First-principles data

AgGaGeSe4 [I-4] was studied in HSE06, where its elastic stiffness constant C13 equals 27.86 GPa, its elastic stiffness constant C33 equals 50.42 GPa, its elastic stiffness constant C44 equals 26.77 GPa, its ν (Hill average) equals 0.258, its longitudinal wave velocity of the polycrystalline aggregate equals 3.316 km/s and its aggregate shear-wave velocity VS equals 1.895 km/s.

HgS3TeZn3 [R3m] (+1.6% uniaxial deformation along [1-100]) was studied in r2SCAN (remark: without LO-TO splitting), where its maximum zone-center phonon frequency (no LO-TO splitting) equals 326 cm⁻¹.

Ti2InAl3 [Cmmm] was studied in TPSS (remark: doubtful: it includes the strain energy of another functional's geometry), where its enthalpy of formation equals -0.3 eV/atom.

NbW2 [Cmcm] (-2.4% equibiaxial strain in (100)) was studied in PBEsol, where its average volume per atom equals 16 Å³ per atom.

Within HSE06, TaNiSi [F-43m] is found to have an elastic stiffness constant C44 of 87.98 GPa, a ν (Hill average) of 0.321, a longitudinal wave velocity of the polycrystalline aggregate of 5.623 km/s, an aggregate shear-wave velocity VS of 2.890 km/s and a Debye temperature ΘD from the average sound velocity of 392.6 K.

Co2MoTaTi2 [Fmm2] was studied in r2SCAN, where its enthalpy of formation equals -0.2 eV/atom.

CuAu-type copper gallium ditelluride was studied in mBEEF, where its average volume per atom equals 27 Å³ per atom.

Al3Mo2Ru [P63/mmc] was studied in PBEsol, where its enthalpy of formation equals -0.3 eV/atom.